Task: estimate the PBEsol on HSE06 geometries result for the vacancy neighboring substitutional Sb (V_Ge–Sb_Ge) in α-Ge (at the measured lattice, charge -1, spin 1, about C3v symmetry, nucleus: Ge with 4 Ge at 2.45 to 2.46 Å, 4.24 Å from the atom with the most spin, mean of 3 alike) (remark: the ground state is unsure; probably depends on the cell's size; the isotropic part lacks core polarization).
Answer: isotropic ⁷³Ge hyperfine constant -2.08 MHz and anisotropic ⁷³Ge hyperfine coupling constant b (A∥ = a + 2b) -0.61 MHz

Q: What does DD-PBE0 on HSE06 geometries give for a Mg substitutional on Ge (Mg_Ge) in α-quartz GeO2 (space group P3121) (charge -1, spin 1/2, about C2 symmetry, nucleus: Ge with 4 O at 1.74 to 1.76 Å, 1.74 Å from the atom with the most spin, mean of 2 alike) (remark: the isotropic part lacks core polarization)?
A: The isotropic ⁷³Ge hyperfine constant is 15.9 MHz and the anisotropic ⁷³Ge hyperfine coupling constant b (A∥ = a + 2b) is -0.24 MHz.